Computed values

With transition-state theory on optB88-vdW//r2SCAN+rVV10, we obtain for the reaction [C2H3O2]* + Ru(C6H6)(chd) → [C2H3O2]Ru(C6H6)* + chd (Ru(C6H6)(chd) = (benzene)(1,3-cyclohexadiene)ruthenium) at a full inhibitor layer of acetic acid (bound by AcOH → C2H3O2* + ½ H2; 5.6 per nm²) on clean TiN(100) (in-plane cell area 1.78 nm², pressure of the gas 10 Pa) (remark: not checked against measurements; a spectator ligand has slipped on or left its metal; with estimated vibrations) a log10 of the rate constant of desorption of the gaseous product in s⁻¹ (250 °C) of 12.1.
Calculations on the reaction Ge-H* + B2H6 → Ge-B2H5* + H2 on Ge(100)-(2×1) with H-Ge-Ge-H surface dimers (one H per dimer atom) (in-plane cell area 1.28 nm², pressure of the gas 10 Pa) with transition-state theory on optB88-vdW//r2SCAN+rVV10 (remark: not checked against measurements; other bonds change too) yield a log10 of the rate constant of desorption of the gaseous product in s⁻¹ (250 °C) of 12.2.
Calculations on the reaction O-H* + TiI4 → O-TiI3* + HI at a full inhibitor layer of (dimethylamino)trimethylsilane (bound by SiMe3(NMe2) + H* → SiC3H9* + C2H7N; 0.7 per nm²) on methylated amorphous SiO2 with 2.8 × 10¹⁴ Si-CH3/cm² and 1.4 × 10¹⁴ OH/cm² (SiOCH model) (in-plane cell area 1.45 nm², pressure of the gas 10 Pa) with transition-state theory on r2SCAN+rVV10 (remark: not checked against measurements; one patch of a glass that a learned potential made; the slab may have a lower form; with estimated vibrations) yield a log10 of the rate constant of desorption of the gaseous product in s⁻¹ (400 °C) of 12.2 and a log10 of the reaction probability per collision (400 °C) of -7.8.
With transition-state theory on HSE06-D3(BJ)//r2SCAN+rVV10, we obtain for the reaction Mo(CO)2(NO)* + H2 → Mo(CO)(NO)(H2)* + CO on β-Si3N4(0001) with 6.0 OH and 6.0 NH per nm², carrying the product of O-H* + Mo(MeCp)(CO)2(NO) → O-Mo(CO)2(NO)* + MeCpH (in-plane cell area 1.50 nm², pressure of the gas 10 Pa) (remark: not checked against measurements; the precursor's own reaction is doubtful; the slab has a lower form) a log10 of the rate constant of desorption of the gaseous product in s⁻¹ (250 °C) of 12.9.